Computed values

| Crystal | System | Theory | Remark | Result |
|---|---|---|---|---|
| amorphous Ga-Zn-O with Ga:Zn = 2:1 | Ga atom (bonded to 5 O; to 4 O without the defect; 3.93 Å from the defect) at an O vacancy (charge 0; the missing O was bonded to 2 Ga and 2 Zn; nearest metals Zn at 2.1 Å, Ga at 2.2 Å, Ga at 2.2 Å, Zn at 2.3 Å and Ga at 3.5 Å) | LAK on r²SCAN geometries | such values missed their lab check; a learned potential made the glass; the sign means little, as η is near 1 | quadrupole coupling C_Q of ⁷¹Ga -14.1 MHz |
| amorphous In-Ga oxide (In:Ga = 1:5) | Ga atom (bonded to 5 O at 1.89 to 1.98 Å), defect-free, quenched sample 7 | LAK on r²SCAN geometries | such values missed their lab check; a learned potential made the glass | quadrupole coupling C_Q of ⁷¹Ga -17.0 MHz |
| amorphous InGaZnO_x (In/Ga/Zn molar ratio 1/4/1) | Ga atom (bonded to 4 O; 2.56 Å from the defect) at an O vacancy (charge +2; the missing O was bonded to 2 Ga and 1 Zn; nearest metals Ga at 2.0 Å, Ga at 2.3 Å, Ga at 2.6 Å, Zn at 2.7 Å and In at 3.4 Å) | r2SCAN | such values missed their lab check; a learned potential made the glass; includes a lasting rearrangement of the glass | quadrupole coupling C_Q of ⁷¹Ga -21.6 MHz; field-gradient asymmetry η 0.73 |
| amorphous Ga-Zn-O with Ga:Zn = 5:1 | Ga atom (bonded to 4 O; 2.56 Å from the defect) at interstitial H (charge -1; as a hydroxyl; nearest metals Zn at 2.5 Å, Ga at 2.5 Å, Ga at 2.6 Å, Ga at 2.6 Å and Ga at 2.8 Å) | LAK on r²SCAN geometries | such values missed their lab check; a learned potential made the glass; metals trap two of the electrons; the sign means little, as η is near 1 | quadrupole coupling C_Q of ⁷¹Ga 17.9 MHz |
| amorphous In-Ga-O with In:Ga = 1:2 | Ga atom (bonded to 4 O; 2.77 Å from the defect) at an O vacancy with one H 2.3 Å away (charge -1; as H on metal; the missing O was bonded to 1 In and 3 Ga; the metals nearest to the vacant site are Ga at 1.6 Å, Ga at 1.7 Å, Ga at 2.3 Å, In at 2.7 Å and Ga at 3.3 Å) | HSE06 on r²SCAN geometries | such values missed their lab check; a learned potential made the glass; metals trap two of the electrons, and in HSE06 such forms are almost never as stable as charge +1 | quadrupole coupling C_Q of ⁷¹Ga -17.2 MHz |